Computed values

rev-vdW-DF2 gives cyclo[CH₂CH₂CHCHCH₂CHCHCH]_ads → cyclo[CCHCH₂CH₂CHCHCH₂CH]_ads + H_ads at the platinum (111) surface (remark: this method missed its lab check) a forward barrier E_a,fwd, referenced to the adsorbed reactant of 0.66 eV.
r²SCAN on HSE06 geometries predicts that interstitial Ta in zinc-blende GaAs in F-43m (charge +2, spin 3/2, about Td symmetry, nucleus: Ga with 4 As at 2.44 to 2.47 Å, 6.22 Å from the atom with the most spin, mean of 12 alike) has a ∫(ρ↑ − ρ↓) dV over the atom's Voronoi cell of 0.002 electrons.
BEEF-vdW on rescaled rev-vdW-DF2 geometries predicts that subsurface interstitial B under the Si-terminated tetragonal WSi2(112) surface (1.2 B atoms/nm², most stable site 2.15 to 4.3 Å deep) (remark: the same calculation in rev-vdW-DF2 missed its lab check on pure metals; reference state: metastable, as a structure with a displaced host atom lies lower) has an E − E(B on surface) of -0.34 eV.
r²SCAN gives vacancy-mediated zirconium diffusion on the titanium sublattice in Ti₂CN in #141 (an ordered alloy) (remark: not checked against measurements) a solute–vacancy binding energy (positive = attractive) of 0.15 eV.
ωB97M-V/C-PCM//B3LYP-D4 predicts that the Si–Si cleavage step in silicon wet etching by aqueous HF with H₃O⁺ (cluster model SiH(OH)₂-SiH₃) (3 further explicit waters, etchant at 1 mol/L, its parts already together, an alternative to the lowest path found, associative path) (remark: this method missed its lab check) has a Gibbs free energy barrier at 25 °C (largest rise from the reactants or any preceding minimum) of 122.5 kJ mol⁻¹.
PBEsol ΔSCF on r²SCAN+rVV10 geometries gives a C atom (bonded to 3 H and C; one of 4 alike) of intact adsorbed Si(OEt)4 on OH-terminated m-ZrO₂(-111) (4.5 bridging OH nm⁻²) (coverage 0.75 per nm²) (remark: its lab check passed, but had no case like this; a bond of the surface opens) a C 1s binding energy (referenced to the vacuum level of the adsorbate-free surface, calibrated to one measured line) of 289.93 eV.
optB88-vdW on rev-vdW-DF2 geometries gives an ordered monolayer of the carboxylic acid C13H10O2 (R-COOH → RCOO* + H*, R = biphenyl-4-yl, H* on a surface anion) on adsorbate-free wurtzite-structure ZnO(10-10) (2.39 molecules per nm², 2 per cell) (remark: not checked against measurements) a per-molecule reaction energy ΔE_r (from the uncoated surface and gaseous reactant, ΔE_r < 0 favorable) of -3.30 eV.
PBEsol on r²SCAN geometries gives Mo migration by the vacancy mechanism in RhAl in Pm-3m (on Rh's site, paired with a vacancy of Rh) (remark: not checked against measurements) a solute–vacancy binding energy (positive = attractive) of -0.05 eV.
rev-vdW-DF2 predicts that the Al(CH₃)F₂/Rh(100) adsorption system (remark: some starts fell apart, so it may be short-lived) has a ΔE_ZPE upon adsorption of 0 eV, a q_ads (Bader) of 0.00 e, a ΔΦ (after minus before adsorption) at one adsorbate per 1.16 nm² of 0.12 eV and a largest harmonic frequency of the adsorbed species of 3027 cm-1.
PBEsol + harmonic transition-state theory on rescaled r²SCAN geometries and vibrations gives chlorine hopping between interstitial positions in RuO₂ in #136 (at rest Cl takes a site of O and pushes that atom out, in the fastest direction, along [001], under 1 bar each of HCl and H2, as if the solution stayed dilute and no compound formed) (remark: not checked against measurements; run without spin, though r2SCAN would give the crystal moments; one saddle of the network is mostly a move of host atoms, with an assumed prefactor; an unconverged hop may be higher; reaching this path from the most stable site may cost more) a log₁₀ of the permeability Φ (atoms m⁻¹ s⁻¹) at 100 °C of -71.4, a log₁₀ of the permeability Φ (atoms m⁻¹ s⁻¹) at 400 °C of -32.0 and a log₁₀ of the permeability Φ (atoms m⁻¹ s⁻¹) at 800 °C of -13.7.
HSE predicts that Sr and Ge co-doped wurtzite AlN (25% and 25% of cation sites, respectively) (stress-free, one quasi-random Al24Sr12Ge12N48 cell) (remark: the same calculation in r2SCAN+rVV10 missed its lab check) has an ε_∞,⊥ of 4.85 and an extraordinary component of the high-frequency dielectric tensor, E ∥ c of 4.92.
ωB97X-D3(BJ) gives the gas-phase ligand exchange SiCl(CH3)3 + GeH4 → SiHCl(CH3)2 + GeH3CH3 a Si-H bond length in the first product (bond formed by the reaction) of 1.48 Å, a Mayer bond order of the new Si-H bond in the first product of 0.95, a q_Hirshfeld(Si) in product 1 of 0.37 e, an interatomic distance R(Ge-C) of the newly created bond in the second product of 1.95 Å, a Mayer bond order between the newly bonded Ge and C atoms in the second product of 1.06 and a Hirshfeld charge of the germanium atom in the second product of 0.28 e.
LAK on r²SCAN geometries predicts that an O atom (bonded to 1 In and 2 Ga; to 3 Ga without the defect; 2.63 Å from the defect) at an O vacancy holding one H (charge -1; as H on metal; the missing O was bonded to 1 In, 1 Ga and 1 Zn; nearest metals Zn at 1.7 Å, In at 1.9 Å, Ga at 2.3 Å, Ga at 2.6 Å and Ga at 3.1 Å) in amorphous InGaZnO4 (remark: such values missed their lab check; a learned potential made the glass; it may ionize in a larger cell; metals trap two of the electrons, and in HSE06 such forms are almost never as stable as charge +1) has an oxygen-17 quadrupolar coupling C_Q of 5.17 MHz.
r²SCAN gives α-Ga₂O₃ (R-3c) with Zr/(Zr+Ga) = 6.25% (2.6×10²¹ cm⁻³) (periodic array of neutral dopants, at the undoped r2SCAN lattice, no spin-orbit coupling) (remark: the same calculation in HSE06 missed its lab check) an optical effective mass m*_opt from rigidly filling the undoped host's conduction band with as many electrons of 0.538 m_0 and a bare plasma energy for the same number of electrons in the rigid bands of the undoped host of 2.58 eV.
PBEsol ΔSCF on r²SCAN+rVV10 geometries gives a surface W atom (bonded to H and 10 W; level with the adsorbate-free surface's top heavy atom; one of 2 alike) beside the adsorbed product of the step B2H6 → H* + B2H5* (B2H6 dissociates at its B-H bond) on adsorbate-free W (110) facet (coverage 0.88 per nm²) (remark: its lab check passed, but had no case like this; the product may have lower forms) a W 4f7/2 binding energy (referenced to the Fermi level, calibrated to one measured line) of 31.20 eV and a W 4f7/2 core-level shift with respect to the substrate line of -0.19 eV.
r²SCAN ΔSCF on r²SCAN+rVV10 geometries gives a C atom (in C4H13AlNO; bonded to 3 H and C) of the adsorbed product of the step O-AlH2(NEtMe2)* + H2O → O-AlH(OH)(NEtMe2)* + H2 (earlier: AlH3(NEtMe2) binds at O-H and loses H as H2) on hydroxylated α-Al2O3(0001), with 15.3 bridging OH per nm² (coverage 0.73 per nm²) (remark: not checked against measurements; the product may have lower forms) a core-level C 1s binding-energy shift (relative to C bonded to 3 H and C in gaseous AlH3(NEtMe2)) of -1.83 eV, an initial-state part of the C 1s shift (relative to C bonded to 3 H and C in gaseous AlH3(NEtMe2)) of -0.96 eV and a final-state (screening) part of the C 1s shift (relative to C bonded to 3 H and C in gaseous AlH3(NEtMe2)) of -0.87 eV.